Simulation summary

RbTcF6 [No. 166]; DFT-LDA (remark: doubtful: the average over energy may be far from the value at the Fermi level itself, and can even change the other way); density of states within about 0.4 eV of the Fermi energy: 1.033 states/eV per atom
ZrNi2Si2 [No. 139], Pd_Zr defect, 1 in 5; vdW-DF2; density of states within about 0.4 eV of the Fermi energy: 0.572 states/eV per atom
CaPd4In2Sn [No. 166], Ge_Sn defect, 25% Ge; r2SCAN+D3(BJ)-ATM; density of states within about 0.4 eV of the Fermi energy: 0.337 states/eV per atom
Ga4PSb3 [R3m], Sn substituting for Sb (site 2 of 3), 1 in 12; BEEF-vdW; density of states within about 0.4 eV of the Fermi energy: 0.133 states/eV per atom
Sr2Au3Ga [No. 25], Au_Ga^{0} defect, 24-atom cell; HSE12; density of states within about 0.4 eV of the Fermi energy: 0.410 states/eV per atom
Sc2Pd8Te [No. 123]; r2SCAN+SOC; density of states within about 0.4 eV of the Fermi energy: 0.295 states/eV per atom
HfRhPtAl [I-4m2]; DFT (PBEsol); density of states within about 0.4 eV of the Fermi energy: 0.329 states/eV per atom
Mo2Ru3Co2 [No. 156]; HSE06 hybrid DFT; density of states within about 0.4 eV of the Fermi energy: 0.629 states/eV per atom; near-EF spin polarization: -12.77 %; largest local magnetic moment (spin contribution): 2.222 μ_B
MoAgCl6 [No. 148], Ta_Mo defect, 1 in 4; r2SCAN meta-GGA; density of states within about 0.4 eV of the Fermi energy: 0.303 states/eV per atom; near-EF spin polarization: 96.64 %; total spin magnetic moment of the cell: 3 μ_B; largest local magnetic moment (spin contribution): 0.963 μ_B
NiRh2S4 [I41/amd]; BEEF-vdW; density of states within about 0.4 eV of the Fermi energy: 0.636 states/eV per atom
AgIn3Sn2S8 [No. 160], Br_S defect (next to 1 Ag, 2 In and 1 Sn), 1 in 16; HSE03 (remark: doubtful: the average over energy may be far from the value at the Fermi level itself, and can even change the other way); density of states within about 0.4 eV of the Fermi energy: 0.056 states/eV per atom
CuAl11 [No. 12]; N12; density of states within about 0.4 eV of the Fermi energy: 0.384 states/eV per atom
tetragonal Fe2B [I4/mcm], Ge substituting for Fe, 1 in 16; DFT (PBEsol); density of states within about 0.4 eV of the Fermi energy: 0.865 states/eV per atom; near-EF spin polarization: -9.74 %; total spin magnetic moment of the cell: 22.86 μ_B; largest local magnetic moment (spin contribution): 1.758 μ_B
In4Ga2N3As3 [No. 156]; DFT-LDA; density of states within about 0.4 eV of the Fermi energy: 0.152 states/eV per atom
Zr2Ru3PdSi3 [Amm2], neutral Ru vacancy (site 2 of 2), 36-atom cell; DFT (PBEsol); density of states within about 0.4 eV of the Fermi energy: 0.537 states/eV per atom
Y6NiSn2 [No. 189], V_Y^{0} defect (14-fold site), 27-atom cell; DFT (PBEsol); density of states within about 0.4 eV of the Fermi energy: 1.115 states/eV per atom